Calculated properties

AgCo3Mo2 in P-6m2 was studied in AM05 (remark: doubtful: it includes the strain energy of another functional's geometry), where its energy of formation equals 0.28 eV/atom.

Within PET-OMAD-S (machine-learned potential), CaPPt in P6_3/mmc is found to have an energy of formation of -1.16 eV/atom.

Within HSE, Ba2MgV2O8 in R-3m is found to have an energy of formation of -2.70 eV/atom.

As4BeMgSi2 in I-4 was studied in SevenNet-l3i5 (machine-learned potential), where its energy of formation equals -0.23 eV/atom.

Al3MoPtTi in Amm2 was studied in OFR2, where its energy of formation equals -0.59 eV/atom.

Within r2SCAN+SOC, C2CuNa in P4/mmm is found to have an energy of formation of 0.23 eV/atom.

MgScTi in P4/nmm was studied in GGA-PBEsol, where its energy of formation equals 0.02 eV/atom.

CGe2Si2Ta in Imm2 was studied in r²SCAN, where its energy of formation equals 0.27 eV/atom.

Within SevenNet-0 (machine-learned potential), InPd3Pt4 in I4/mmm is found to have an energy of formation of -0.23 eV/atom.

Within PET-MAD-S 1.6 (machine-learned potential), AlAs6In5 in P3m1 is found to have an energy of formation of -0.40 eV/atom.

Within SG4, ordered RbIBr0.5Cl1.5 in R3m is found to have an energy of formation of -1.08 eV/atom.

Au4CuIn in C2/m was studied in PET-OMat-S (machine-learned potential), where its energy of formation equals -0.08 eV/atom.

CaLaAgSe3 in P21/m was studied in GGA-PBEsol, where its energy of formation equals -1.54 eV/atom.

Within r2SCAN+rVV10, CGe8Sn in R3m is found to have an energy of formation of 0.32 eV/atom.

Within r²SCAN, TiLiB in Cmcm is found to have an energy of formation of -0.38 eV/atom.

Within SevenNet-l3i5 (machine-learned potential), Ti4AuIn3 in P4/mmm is found to have an energy of formation of -0.25 eV/atom.